Computed values

Formula & Space group & System & Theory & Remark & Result \\
\hline
Pb2TiTaO6 & P4/mmm & -1% uniaxial strain along [100] & DFT (PBEsol) & - & density of states within about 0.2 eV of the Fermi level 0.291 states/eV per atom; spin polarisation near the Fermi level 15.19 %; energy relative to the unstrained cell 1.349 meV/atom; uniaxial stress, positive in tension -3.121 GPa \\
beta-MgCl$_{2}$ & #164 & +1.5% biaxial strain in the (0001) plane, other dimensions held & r²SCAN+D3(BJ) & - & electron effective mass 0.38 m_e \\
Cu2WS2Se2 & Fmm2 & at 6 GPa & PBE+D3(BJ) & - & calculated smallest direct gap 1.158 eV \\
Cu2CdZrSe4 & I-42m & - & DFT (r2SCAN) & - & density 5.465 g/cm³; mean distance to the nearest neighbour 2.479 Å; lattice constant a 5.859 Å; lattice constant c 11.45 Å; mean distance from the Zr site to its 4 nearest neighbours 2.557 Å \\
GeSi$_{2}$O$_{6}$ & #21 & at 12 GPa & DFT (r2SCAN) & - & electron effective mass 0.56 m_e \\
Nb$_{3}$WPt$_{4}$Si$_{4}$ & #6 & - & DFT (PBEsol) & - & density 12.64 g/cm³; mean distance to the nearest neighbour 2.450 Å; lattice constant a 6.348 Å; lattice constant b 3.824 Å; lattice constant c 7.334 Å; β of the conventional cell 90.28 ° \\
BaZrS$_{3}$ & #194 & - & DFT (PBE) & - & volume 26.0 Å³/atom \\
GeSSe & - & atomically thin sheet, +3% biaxial strain in its plane & PBE+D3(BJ) & - & energy relative to the unstrained cell 19.38 meV/atom; mean in-plane stress, positive in tension 2.741 N/m \\
W$_{2}$ReO$_{9}$ & #65 & +0.75% uniaxial strain along [100] & DFT (PBE) & - & lattice constant a 5.446 Å; lattice constant b 16.13 Å; lattice constant c 3.819 Å; density 6.907 g/cm³; mean distance to the nearest neighbour 1.902 Å; shortest distance from Re to its first shell of neighbours 1.892 Å \\
YCoSi & #62 & - & DFT (PBE) & - & volume 16.7 Å³/atom \\
Ag$_{2}$BiPO$_{6}$ & #146 & +1.2% uniaxial strain along [0001] & DFT (LDA) & - & calculated band gap 0.00 eV \\
Ba$_{3}$ZrTi$_{2}$O$_{9}$ & #164 & - & hybrid DFT (HSE06) & - & calculated band gap 3.66 eV \\
Zn$_{4}$SnSiO$_{8}$ & #216 & - & DFT (PBE) & doubtful & mean electronic relative permittivity 4.603; long-wavelength refractive index (mean over directions) 2.145 \\
WMoN & R3m & - & SevenNet-l3i5 (machine-learned potential) & - & volume 12.2 Å³/atom \\
CoPdPt$_{2}$Ni$_{4}$ & #47 & - & SevenNet-l3i5 (machine-learned potential) & - & volume 12.7 Å³/atom \\
TaVCSi & #160 & at 5 GPa & DFT (PBE) & - & lattice constant a 3.010 Å; lattice constant c 19.35 Å; density 8.927 g/cm³; mean distance to the nearest neighbour 2.210 Å; shortest distance from Si to its first shell of neighbours 2.645 Å; longest distance from Si to its first shell of neighbours 3.010 Å \\